Simulation summary

Compound; Symmetry; System; Functional; Remark; Result
Cd2Si2As3P; C2; temperature: 600 K; r2SCAN meta-GGA; -; "lattice thermal conductivity along the a axis within a single 100 nm grain 1.6 W/m·K; single-grain lattice thermal conductivity κ_l (b axis, 100 nm grain) 1.8 W/m·K; single-grain lattice thermal conductivity κ_l (c axis, 100 nm grain) 1.8 W/m·K"
RbMgBO3; P2_13; -; r2SCAN meta-GGA; -; "piezoelectric stress coefficient e_33 maximized over crystal orientation 0.01 C m⁻²; maximum d_33 over all directions 0.2 pC/N; maximum shear piezoelectric charge constant 0.4 pC/N; absolute hydrostatic piezoelectric constant d_h 0.0 pC/N; largest longitudinal open-circuit electric field per unit uniaxial stress 4.7 mV m/N; largest electromechanical coupling k_t² 0.0 %"
ordered Ba0.5Ca0.5O2; P-1; -; r2SCAN meta-GGA; -; static ε_r 13.8
Al5O3N3; Pmm2; p-type transport; r²SCAN + spin-orbit coupling; -; "Seebeck coefficient S at T = 900 K and doping concentration 1e+18 cm⁻³ 774 μV/K; Seebeck coefficient S at T = 900 K and doping concentration 1e+19 cm⁻³ 576 μV/K; Seebeck coefficient S at T = 900 K and doping concentration 1e+20 cm⁻³ 376 μV/K; Seebeck coefficient S at T = 900 K and doping concentration 1e+21 cm⁻³ 170 μV/K"
Ca2CoSi2O7; P-421m; -; r²SCAN+U and HSE06; -; "elastic stiffness constant C11 148 GPa; elastic stiffness constant C12 96.2 GPa; elastic stiffness constant C13 57.1 GPa; elastic stiffness constant C33 159 GPa; elastic stiffness constant C44 23.9 GPa; elastic stiffness constant C66 55.4 GPa"
SrIn2P2; R-3m; mobile electrons; r²SCAN + spin-orbit coupling; The undoped crystal's own electrons and holes change the coefficient by 10 μV/K or more up to 10¹⁸ per cm³ at 900 K, and the second set's often at heavier doping and lower temperature too. Those values hang on the gap, and on giving electrons and holes the same relaxation time. r2SCAN usually makes a gap too narrow. HSE06 gives these bands a gap of 0.95 eV; max. power factor/τ (Seebeck magnitude ≥ 100 μV/K, T = 300 K) 30 ×10¹⁰ W/(m K² s)
Sr2ZnGe2OS6; P-42_1m; temperature: 600 K; r2SCAN meta-GGA; -; "κ_ph 1.1 W/m·K; κ_L (isotopically pure) 1.1 W/m·K; lattice thermal conductivity at a crystallite size of 100 nm 0.88 W/m·K; lattice contribution to the thermal diffusivity 0.61 mm²/s; volumetric heat capacity at constant volume 1.74 MJ/(m³ K); heat-capacity-weighted mean anharmonic linewidth relative to frequency (%) 5.5"
BaYAgS3; Cmcm; p-type transport; r²SCAN + spin-orbit coupling; -; "Seebeck coefficient S at T = 600 K and doping concentration 1e+18 cm⁻³ 637 μV/K; Seebeck coefficient S at T = 600 K and doping concentration 1e+19 cm⁻³ 441 μV/K; Seebeck coefficient S at T = 600 K and doping concentration 1e+20 cm⁻³ 257 μV/K; Seebeck coefficient S at T = 600 K and doping concentration 1e+21 cm⁻³ 113 μV/K"
Ba2CdB6O12; R-3; mobile electrons; HSE06 + spin-orbit coupling; -; "Seebeck coefficient S at T = 900 K and doping concentration 1e+18 cm⁻³ -561 μV/K; Seebeck coefficient S at T = 900 K and doping concentration 1e+19 cm⁻³ -364 μV/K; Seebeck coefficient S at T = 900 K and doping concentration 1e+20 cm⁻³ -178 μV/K"
ordered GaSb0.75As0.25; P-43m; p-type transport; HSE06 + spin-orbit coupling; -; "Seebeck coefficient S at T = 300 K and doping concentration 1e+18 cm⁻³ 390 μV/K; Seebeck coefficient S at T = 300 K and doping concentration 1e+19 cm⁻³ 202 μV/K; Seebeck coefficient S at T = 300 K and doping concentration 1e+20 cm⁻³ 69 μV/K"
Ba2CoF6; I4/mmm; -; r²SCAN+U and HSE06; -; "high-frequency relative permittivity 2.46; ε_ion 11.4; refractive index 1.57; n_max − n_min 0.011; sub-gap reflectivity R 0.049; clamped-ion polarisability 10.6 Å³ per formula unit"
wurtzite gallium antimonide; P6_3mc; -; r²SCAN+rVV10; -; "mean on-site interatomic force constant (IFC) for Ga 133 N/m; mean on-site interatomic force constant (IFC) for Sb 154 N/m"
MnTiSb2O8; Cmmm; -; HSE06 hybrid DFT; -; "high-frequency relative permittivity 4.59; refractive index 2.14; n_max − n_min 0.169; sub-gap reflectivity R 0.132; clamped-ion polarisability 17.9 Å³ per formula unit"
La2Hf2O5S2; I4/mmm; temperature: 300 K; r2SCAN meta-GGA; -; "wavenumber below which vibrational modes carry 50% of the heat current 61 cm⁻¹; wavenumber below which vibrational modes carry 90% of the heat current 197 cm⁻¹"
Ag6TaVSe8; P-4m2; -; HSE06 hybrid DFT; -; "high-frequency relative permittivity 5.18; refractive index 2.28; n_max − n_min 0.002; sub-gap reflectivity R 0.152; clamped-ion polarisability 63.6 Å³ per formula unit"
palladium diselenide; Pa-3; -; r2SCAN meta-GGA; -; median phonon energy weighted by contribution to the resistivity at 77 K 11 meV